Calculations on Ba3Pd2PtMn3Ga3 [Cm] with PBEsol yield a magnetization M of 0.80 μ_B/atom. Calculations on a (110) slab of Ti-Ru-Co-Cu compound Ti4RuCoCu2 [P4mm] (t_film = 8.6 Å) with r²SCAN (remark: doubtful) yield a magnetization M of 0.12 μ_B/atom. With LDA, we obtain for a (010) slab of V2TiMoO8 (vanadium titanium molybdenum oxide) [Immm] (t_film = 9.8 Å) a magnetization M of 0.24 μ_B/atom. With HSE06, we obtain for LaVNiP2 [I-4m2] a magnetization M of 0.40 μ_B/atom. Calculations on vanadium(III) oxyfluoride(001) surface [P41212] (t_film = 6.1 Å) with HSE12 yield a magnetization M of 0.67 μ_B/atom. With PBEsol, we obtain for the U-Ir-Tl-In compound U4Ir4TlIn [P4/m] a magnetization M of 0.24 μ_B/atom. With r²SCAN, we obtain for the (100) surface of ZrMnGe [I4/mmm] (11.3 Å film) a magnetization M of 1.19 μ_B/atom. Calculations on the (110) surface of Fe2PtAu [P4/mmm] (7.6 Å film) with PBEsol yield a magnetization M of 1.59 μ_B/atom. With HSE06, we obtain for the (110) surface of RuCo4Ni [Amm2] (4.3 Å film) a magnetization M of 1.85 μ_B/atom. With PBEsol, we obtain for a (001) slab of MgV4S8 (magnesium vanadium sulfide) [F-43m] (t_film = 9.7 Å) a magnetization M of 0.44 μ_B/atom. In the lab, DyAgCu4 (AuBe5 type, F-43m) shows a saturation moment per atom of 1.47 μB (polycrystal, 4.2 K, extrapolated to infinite field, Faraday magnetization). Calculations on the Dy-Ag-Cu compound DyAgCu4 [I-4m2] with r²SCAN yield a magnetization M of 0.82 μ_B/atom. With PBEsol, we obtain for CsRbPuO2Br4 [Cm] a magnetization M of 0.22 μ_B/atom. With r²SCAN, we obtain for a thin (11-20)-oriented layer of BaRhTeO6 (film thickness ~8 Å, plane indexed on the ordered lattice) a magnetization M of 0.11 μ_B/atom. With r²SCAN, we obtain for the V-Cu-Au compound V2CuAu3 [Pm] a magnetization M of 0.65 μ_B/atom. Calculations on a (11-20) slab of Co-Ni compound CoNi5 [P-6m2] (t_film = 4.9 Å) with PBEsol yield a magnetization M of 0.88 μ_B/atom. Calculations on a thin (100)-oriented layer of Fe-Rh compound Fe5Rh (thickness ≈ 13 Å, Ni substituted for the outermost Fe) with PBEsol yield a magnetization M of 1.86 μ_B/atom. Calculations on Ca3FeO4 (calcium iron oxide) [Pm-3m] with r²SCAN yield a magnetization M of 0.50 μ_B/atom. With r²SCAN, we obtain for a (11-20) slab of Co-Pd-Ni compound Co3Pd2Ni3 [R3m] (t_film = 3.8 Å) a magnetization M of 1.18 μ_B/atom. Calculations on YHf4Co5 [P4/mmm] with r²SCAN yield a magnetization M of 0.42 μ_B/atom. In experiments on BiFeO3 (perovskite), the saturation moment per atom is 0.01 μB (in a saturating field, 5 K, weak ferromagnetism of canted antiferromagnet, epitaxial film, SQUID magnetometry). With PBEsol, we obtain for β-bismuth ferrite [Pnma] (remark: not the ground state) a magnetization M of 0.68 μ_B/atom. With HSE06, we obtain for VOCl [Pmmn] a magnetization M of 0.67 μ_B/atom. Calculations on a (100) slab of W-Co-Pt compound WCo2Pt [I-4m2] (t_film = 3.7 Å) with HSE06 yield a magnetization M of 0.92 μ_B/atom. With SCAN+rVV10, we obtain for a (001) slab of W-Cr compound WCr2 [I4/mmm] (t_film = 4.4 Å) a magnetization M of 2.01 μ_B/atom. Calculations on a (100) slab of BaSrRu2O6 (barium strontium ruthenium oxide) [I-42m] (t_film = 11.1 Å) with r²SCAN yield a magnetization M of 0.42 μ_B/atom.